Simulation summary

## the reaction SiH3F* → SiH2F* + H* on Si-terminated PtSi(011) (axes b < a < c)
harmonic transition-state theory on rev-vdW-DF2 results
remark: this method missed its lab check on barriers
log₁₀ of the forward rate constant k_f (s⁻¹) at 200 °C: 7.9
log₁₀ of the forward rate constant k_f (s⁻¹) at 300 °C: 8.6
log₁₀ of the forward rate constant k_f (s⁻¹) at 400 °C: 9.0
common logarithm of the rate constant of the back reaction in s⁻¹ per site, at 300 °C and unit coverages: -1.4
log10 of the fraction of gas-phase collisions with the surface that lead to reaction at 300 °C: -4.2

## surface formed by adsorbing HCl on bare AlN(10-10) at an areal density of 9.7 nm⁻², 0.93 nm² cell
HSE06//r2SCAN+rVV10 results
remark: a rebuilt layer, which a real surface needn't reach
E_v of the slab's upper half relative to E_vac: -9.02 eV
conduction band minimum of the slab's upper half relative to vacuum: -3.33 eV

## pseudomorphic Al0.25Ga0.75N/GaN(0001), Ga atom (bonded to 4 N at 1.95 to 1.97 Å; 4.9 Å from the defect's centre; 1.0 Å into the Al0.25Ga0.75N from the interface at the N face (000-1) of GaN) at interstitial H (charge -1; 0.3 Å into the Al0.25Ga0.75N from the interface at the N face (000-1) of GaN) in a stack
HSE06 ΔSCF results
remark: atoms' shifts narrowly missed their lab check; one small model of the interface; the alloy is an ordered stand-in
Ga 2p binding energy shift with respect to the same atom without the defect: -0.31 eV

## the gas-phase ion-pair formation e⁻ + ZrCpBr3 → ZrBr3⁺ + Cp⁻ + e⁻
ωB97M-V//ωB97X-D3(BJ) results
remark: not checked against measurements
thermochemical threshold at 0 K: 10.22 eV

## free-standing (110) slab of tetragonal (P42/nmc) Hf0.5Zr0.5O2 with 8 cation layers, indexed on a 3.6 × 3.6 × 5.2 Å cell, Hf and Zr in alternate planes, bare
HSE06 on r2SCAN+rVV10 geometries results
remark: not checked against measurements
parent-crystal ΔE vs. bulk monoclinic (P21/c): 124.8 meV per cation

## cubic diamond (carbon), substitutional N atom (NC), charge +1, no free-carrier scattering, 1e20 defects/cm³
r2SCAN + T-matrix and Boltzmann transport results
remark: this method missed its lab check on dopants that give free carriers
κ_ph at 300 K for a 20 nm phonon-boundary scattering length: 74.6 W/m·K
κ_ph at 300 K for a 100 nm phonon-boundary scattering length: 280 W/m·K
κ_ph at 300 K for a 1000 nm phonon-boundary scattering length: 951 W/m·K

## InGaZnO4 (amorphous, low density, 5.53 g/cm³), Ga atom (bonded to 5 O; 3.86 Å from the defect) at interstitial H (charge -1; as H on metal; nearest metals Ga at 1.7 Å, Zn at 1.8 Å, Zn at 2.1 Å, Zn at 3.3 Å and Ga at 3.7 Å)
DFT-r2SCAN results
remark: not checked against measurements; a learned potential made the glass; usually not the lowest form at this charge; includes a lasting rearrangement of the glass; without the cell's charged background, about 0.2 eV higher per unit of positive charge; with the core hole its sign may differ
Ga 1s XPS binding energy shift (initial-state approximation) referenced to the mean of all Ga sites in the defect-free film: -0.09 eV
Ga 1s BE shift (initial state only, same atom, defective minus pristine): -0.07 eV

## free pair of neutral niobium and osmium atoms, lowest electronic state found, head-on collision, by centre-of-mass energy
scalar-relativistic CCSD(T) results
remark: not checked against measurements; lacks spin-orbit coupling, which matters here
minimum approach distance at an energy of 3 eV: 1.588 angstrom
minimum approach distance at an energy of 10 eV: 1.499 angstrom
minimum approach distance at an energy of 30 eV: 1.359 angstrom
minimum approach distance at an energy of 100 eV: 1.152 angstrom

## SiI2N(CH3)2 adsorbed on the (10-12) facet of TaSi2 with Si as the terminating layer
rev-vdW-DF2 results
remark: this method missed its lab check
formation energy with respect to gaseous CH4, NH3, SiH4, HI and H2: -1.77 eV

## the second transition state in the aqueous cleavage of the Si-O bond of Si(OCH3)2(CH2OC(O)(C(CH3)(=CH2)))-OCH3 by OH⁻, 3 further explicit waters, etchant at 1 mol/L, associative path; at this point: Si-O breaks and 2 H transfers
ωB97M-V/SMD//B3LYP-D4 results
WBI(Si–O_leaving): 0.15
net atomic charge of the silicon centre from intrinsic atomic orbitals: 1.76 e
leaving O atom charge (IAO): -0.71 e

## the gas-phase abstraction MoF6 + SiCl3 → MoF5 + SiCl3F
PW6B95-D3(BJ)//ωB97X-D3(BJ) results
remark: the same calculation in ωB97M-V missed its lab check on transition metals' reaction enthalpies
ΔH_r(T = 298 K): -279.6 kJ mol⁻¹

## loss of one H atom from adsorbed CH2CH to the surface, forming CH2C* and H*, on Al-terminated Al3Ta(110)
rev-vdW-DF2 results
remark: not checked against measurements
reaction energy for separately adsorbed reactants and products: 0.37 eV

## amorphous Si3N4, surface groups: 4.3 NH2/nm² + 4.3 NH/nm², reaction Ru(chd)(CO)3 → Ru(chd)(CO)2* + CO (Ru(chd)(CO)3 = tricarbonyl(1,3-cyclohexadiene)ruthenium), 1.16 nm² cell, gas at 10 Pa
transition-state theory on r2SCAN+rVV10 results
remark: not checked against measurements; its edge-sharing tetrahedra may be unusually reactive; one patch of a glass that a learned potential made; the slab has a lower form
Arrhenius-form activation energy for release of the gaseous product from the surface at 250 °C: 0.11 eV
log10(ν_des / s⁻¹) of the gaseous product at 250 °C: 14.0
base-10 logarithm of the product desorption rate constant in s⁻¹ at 250 °C: 13.0

## reaction MoO2Br2(g) + 4 BH3(g) → Mo(s) + 2 BH2Br(g) + 2 BH2OH(g) + H2(g)
rev-vdW-DF2 results
remark: this method missed its lab check, putting depositions too far uphill
electronic energy change of the reaction, ΔE: -3.95 eV
free energy of reaction, ΔG_r, at 200 °C and a partial pressure of 1 bar for each gas: -3.70 eV
free energy of reaction, ΔG_r, at 300 °C and a partial pressure of 1 bar for each gas: -3.70 eV
free energy of reaction, ΔG_r, at 400 °C and a partial pressure of 1 bar for each gas: -3.69 eV

## aqueous cleavage of the Si-O bond of Si(OH)3-OCH3 (a cluster model of deposited SiO2) by F⁻, 3 further explicit waters, etchant at 1 mol/L, associative path
r2SCAN-D4/SMD//B3LYP-D4 results
remark: this method missed its lab check
reactant-complex free energy at 25 °C, referenced to the free reactants: 1.0 kJ mol⁻¹
activation free energy from the separated reactants to the first transition state (Si–F bond formation) at 25 °C: 35.3 kJ mol⁻¹
Gibbs free energy of the intermediate (adduct) relative to the separated reactants at 25 °C: 22.3 kJ mol⁻¹
free energy at 25 °C of the transition state TS2 for Si–O cleavage with 2-fold H transfer relative to the reactants at infinite separation: 58.3 kJ mol⁻¹
ΔG of the product complex vs. separated reactants (25 °C): 12.2 kJ mol⁻¹

## gallium(III) phosphide (GaP), Ga self-interstitial (Ga_i), charge +1, atom: Ga with 4 Ga at 2.57 Å and 6 P at 2.75 to 2.76 Å, part of the defect
DFT-r2SCAN results
QTAIM atomic charge of Ga in the ground state: 0.40 e
Δq_Bader(Ga) relative to the pristine bulk: -0.40 e